First-principles data

formula & case & theory & result \\
\hline
single gas-phase pair of neutral Cs and Au atoms & lowest-energy electronic solution found & scalar-relativistic r²SCAN & E(next) − E(lowest) for the electron configurations found at R = 0.4 Å 0.71 eV; E(next) − E(lowest) for the electron configurations found at R = 0.45 Å 0.62 eV; E(next) − E(lowest) for the electron configurations found at R = 0.5 Å 0.01 eV; E(next) − E(lowest) for the electron configurations found at R = 0.7 Å 0.11 eV; E(next) − E(lowest) for the electron configurations found at R = 0.8 Å 0.35 eV; E(next) − E(lowest) for the electron configurations found at R = 0.9 Å 0.71 eV \\
single gas-phase pair of neutral C and Co atoms & lowest-energy electronic solution found & scalar-relativistic r²SCAN & E(next) − E(lowest) for the electron configurations found at R = 0.1 Å 0.80 eV; E(next) − E(lowest) for the electron configurations found at R = 0.125 Å 0.78 eV; E(next) − E(lowest) for the electron configurations found at R = 0.15 Å 0.60 eV; E(next) − E(lowest) for the electron configurations found at R = 0.2 Å 0.07 eV; E(next) − E(lowest) for the electron configurations found at R = 0.25 Å 0.12 eV; E(next) − E(lowest) for the electron configurations found at R = 0.3 Å 0.02 eV \\
single gas-phase pair of neutral Ga and Se atoms & lowest-energy electronic solution found & scalar-relativistic r²SCAN & E(next) − E(lowest) for the electron configurations found at R = 0.25 Å 0.40 eV; E(next) − E(lowest) for the electron configurations found at R = 0.45 Å 0.92 eV; E(next) − E(lowest) for the electron configurations found at R = 0.5 Å 0.24 eV; E(next) − E(lowest) for the electron configurations found at R = 0.6 Å 0.25 eV \\
single gas-phase pair of neutral Te and Ba atoms & lowest-energy electronic solution found & scalar-relativistic r²SCAN & E(next) − E(lowest) for the electron configurations found at R = 0.35 Å 0.31 eV; E(next) − E(lowest) for the electron configurations found at R = 0.6 Å 0.53 eV; E(next) − E(lowest) for the electron configurations found at R = 0.7 Å 0.70 eV; E(next) − E(lowest) for the electron configurations found at R = 0.8 Å 0.42 eV; E(next) − E(lowest) for the electron configurations found at R = 0.9 Å 0.22 eV; E(next) − E(lowest) for the electron configurations found at R = 1 Å 0.51 eV \\
single gas-phase pair of neutral Cr and Pd atoms & lowest-energy electronic solution found & scalar-relativistic r²SCAN & E(next) − E(lowest) for the electron configurations found at R = 0.25 Å 0.47 eV; E(next) − E(lowest) for the electron configurations found at R = 0.35 Å 0.60 eV; E(next) − E(lowest) for the electron configurations found at R = 0.4 Å 0.45 eV; E(next) − E(lowest) for the electron configurations found at R = 0.45 Å 0.06 eV; E(next) − E(lowest) for the electron configurations found at R = 0.5 Å 0.03 eV; E(next) − E(lowest) for the electron configurations found at R = 0.6 Å 0.01 eV \\
single gas-phase pair of neutral Al and Nb atoms & lowest-energy electronic solution found & scalar-relativistic r²SCAN & E(next) − E(lowest) for the electron configurations found at R = 0.2 Å 0.21 eV; E(next) − E(lowest) for the electron configurations found at R = 0.45 Å 0.92 eV; E(next) − E(lowest) for the electron configurations found at R = 0.5 Å 0.76 eV; E(next) − E(lowest) for the electron configurations found at R = 0.9 Å 0.79 eV; E(next) − E(lowest) for the electron configurations found at R = 1 Å 0.05 eV; E(next) − E(lowest) for the electron configurations found at R = 1.1 Å 0.77 eV \\
single gas-phase pair of neutral Be and Ta atoms & lowest-energy electronic solution found & scalar-relativistic r²SCAN & E(next) − E(lowest) for the electron configurations found at R = 2 Å 0.53 eV; E(next) − E(lowest) for the electron configurations found at R = 2.2 Å 0.46 eV \\
single gas-phase pair of neutral Kr and Tl atoms & lowest-energy electronic solution found & scalar-relativistic r²SCAN & E(next) − E(lowest) for the electron configurations found at R = 0.9 Å 0.91 eV; E(next) − E(lowest) for the electron configurations found at R = 2.8 Å 0.96 eV; E(next) − E(lowest) for the electron configurations found at R = 3 Å 0.70 eV; E(next) − E(lowest) for the electron configurations found at R = 3.25 Å 0.45 eV; E(next) − E(lowest) for the electron configurations found at R = 3.5 Å 0.28 eV \\
single gas-phase pair of neutral V and Ga atoms & lowest-energy electronic solution found & scalar-relativistic r²SCAN & E(next) − E(lowest) for the electron configurations found at R = 1.4 Å 0.23 eV; E(next) − E(lowest) for the electron configurations found at R = 1.5 Å 0.30 eV; E(next) − E(lowest) for the electron configurations found at R = 1.8 Å 0.24 eV; E(next) − E(lowest) for the electron configurations found at R = 2 Å 0.42 eV; E(next) − E(lowest) for the electron configurations found at R = 2.2 Å 0.53 eV \\
single gas-phase pair of neutral Na and Os atoms & lowest-energy electronic solution found & scalar-relativistic r²SCAN & E(next) − E(lowest) for the electron configurations found at R = 0.8 Å 0.06 eV; E(next) − E(lowest) for the electron configurations found at R = 0.9 Å 0.14 eV; E(next) − E(lowest) for the electron configurations found at R = 1 Å 0.08 eV; E(next) − E(lowest) for the electron configurations found at R = 1.2 Å 0.33 eV; E(next) − E(lowest) for the electron configurations found at R = 1.3 Å 0.44 eV; E(next) − E(lowest) for the electron configurations found at R = 1.5 Å 0.87 eV \\
single gas-phase pair of neutral C and Pt atoms & lowest-energy electronic solution found & scalar-relativistic r²SCAN & E(next) − E(lowest) for the electron configurations found at R = 0.7 Å 0.82 eV \\
an isolated pair of neutral S and Ag atoms & lowest electronic state found & scalar-relativistic r²SCAN & E(next) − E(lowest) for the electron configurations found at R = 0.25 Å 0.10 eV; E(next) − E(lowest) for the electron configurations found at R = 0.3 Å 0.41 eV; E(next) − E(lowest) for the electron configurations found at R = 0.4 Å 0.60 eV; E(next) − E(lowest) for the electron configurations found at R = 1 Å 0.28 eV; E(next) − E(lowest) for the electron configurations found at R = 1.1 Å 0.23 eV; E(next) − E(lowest) for the electron configurations found at R = 1.2 Å 0.55 eV \\
single gas-phase pair of neutral B and Na atoms & lowest-energy electronic solution found & scalar-relativistic r²SCAN & E(next) − E(lowest) for the electron configurations found at R = 1.6 Å 0.82 eV; E(next) − E(lowest) for the electron configurations found at R = 1.8 Å 0.24 eV; E(next) − E(lowest) for the electron configurations found at R = 2 Å 0.15 eV; E(next) − E(lowest) for the electron configurations found at R = 2.2 Å 0.40 eV \\
an isolated pair of neutral Cd and Sn atoms & lowest electronic state found & scalar-relativistic r²SCAN & E(next) − E(lowest) for the electron configurations found at R = 0.5 Å 0.81 eV; E(next) − E(lowest) for the electron configurations found at R = 1.1 Å 0.22 eV; E(next) − E(lowest) for the electron configurations found at R = 1.2 Å 0.40 eV; E(next) − E(lowest) for the electron configurations found at R = 1.3 Å 0.32 eV; E(next) − E(lowest) for the electron configurations found at R = 1.4 Å 0.80 eV; E(next) − E(lowest) for the electron configurations found at R = 2 Å 1 eV \\
single gas-phase pair of neutral Mn and Ba atoms & lowest-energy electronic solution found & scalar-relativistic r²SCAN & E(next) − E(lowest) for the electron configurations found at R = 1.8 Å 0.52 eV; E(next) − E(lowest) for the electron configurations found at R = 2 Å 0.91 eV; E(next) − E(lowest) for the electron configurations found at R = 2.2 Å 0.69 eV; E(next) − E(lowest) for the electron configurations found at R = 2.4 Å 0.56 eV; E(next) − E(lowest) for the electron configurations found at R = 2.6 Å 0.50 eV \\
single gas-phase pair of neutral Ni and W atoms & lowest-energy electronic solution found & scalar-relativistic r²SCAN & E(next) − E(lowest) for the electron configurations found at R = 0.35 Å 0.32 eV; E(next) − E(lowest) for the electron configurations found at R = 0.5 Å 0.86 eV; E(next) − E(lowest) for the electron configurations found at R = 0.6 Å 0.56 eV; E(next) − E(lowest) for the electron configurations found at R = 0.7 Å 0.61 eV; E(next) − E(lowest) for the electron configurations found at R = 0.9 Å 0.92 eV; E(next) − E(lowest) for the electron configurations found at R = 1 Å 0.68 eV \\